Calculated properties

Crystal & Case & Method & Sb-O internuclear distance across the new bond in the optimized product structure [Å] \\
\hline
low-cristobalite SiO$_{2}$(101) with 4.9 single silanol groups per square nanometre & reaction O-H* + Sb(OEt)3 → O-Sb(OEt)2* + EtOH (first ligand exchange), A = 1.63 nm² per surface cell & r2SCAN+rVV10 & 1.94 \\